Calculations on a neutral Li-on-Cd antisite in Rb2LiCdF6 (Fm-3m) (40-atom cell, from the pure elements) with r²SCAN+SOC (remark: doubtful: it includes the strain energy of another functional's geometry) yield a formation enthalpy of 2.42 eV. With PBEsol, we obtain for MoHfN (P4/nmm) an E$_{f}$ of -1.26 eV per atom. Calculations on BiSnIn(11-20) (P3m1) (film thickness 8.5 Å) with LDA (remark: doubtful) yield a N(E) within ~0.2 eV of E$_{F}$ of 0.529 states/eV per atom. Calculations on BiCuSr(11-20) (P6$_{3}$/mmc) (film thickness 9.2 Å) with GAM (remark: doubtful: it includes the strain energy of another functional's geometry) yield a γ$_{surf}$ of 0.47 J/m^2. With r²SCAN+rVV10, we obtain for Ni$_{2}$SrSi(100) (Pmmn) (film thickness 7.9 Å) (remark: doubtful) a N(E) within ~0.2 eV of E$_{F}$ of 0.485 states/eV per atom. With PBEsol, we obtain for Zn$_{4}$Ni$_{5}$Ir(101) (P4/mmm) (film thickness 10.4 Å) a work function Φ of 4.44 eV. With LDA (VWN), we obtain for a (0001)-oriented slab of Co$_{4}$Fe (approximately 8 Å thick, {111} in cubic notation, with platinum replacing the outermost cobalt) a N(E) within ~0.2 eV of E$_{F}$ of 1.020 states/eV per atom, a spin polarization near E$_{F}$ of -21.35 % and a highest spin moment of any atom of 2.423 Bohr magnetons. Calculations on AlZnPd$_{4}$Zr$_{2}$ (P-3m1) with PET-OMat-S (machine-learned potential) yield an E$_{f}$ of -0.75 eV per atom. With PBEsol, we obtain for YScAs (P4/nmm) an E$_{f}$ of -1.11 eV per atom. With r²SCAN, we obtain for La$_{2}$NBi(100) (P4/nmm) (film thickness 9.5 Å) a VBM depth below vacuum of 3.05 eV. Calculations on v$_{Ni}^{×}$ (site 3 of 3) in GaNi$_{4}$La$_{2}$Si$_{3}$ (P-4m2) (30-atom host supercell) with LDA yield a N(E) within ~0.4 eV of E$_{F}$ of 0.699 states/eV per atom. With HSEsol, we obtain for Mg$_{2}$BaSi$_{2}$(100) (I4/mmm) (film thickness 6.9 Å) a N(E) within ~0.2 eV of E$_{F}$ of 0.393 states/eV per atom. Calculations on Al$_{3}$AgNiCo (I4/mmm) with mBEEF yield a N(E) within ~0.4 eV of E$_{F}$ of 0.490 states/eV per atom. With PBEsol, we obtain for Sr$_{Ba}$ in double perovskite UMgBa$_{2}$O$_{6}$ (1 of 8 replaced) an energy of substitution of 0.29 eV. Calculations on In4AsPSb2 (I-4) with GAM yield a modulus of rigidity (Hill average) of 23.48 GPa, a Hill-averaged Young's modulus of 58.30 GPa, a highest zone-center phonon frequency of the computed cell of 263.1 cm-1, a mixing energy relative to In$_{2}$PSb and In$_{2}$AsSb in the I-42d structure of 1.806 meV per atom, a Poisson's ratio (Voigt–Reuss–Hill average) of 0.241 and a Vickers hardness (empirical model) of 3.546 GPa. With MACE-MPA-0 (machine-learned potential), we obtain for Zn$_{2}$HgTe$_{3}$ (Imm2) a bulk modulus of 40 GPa.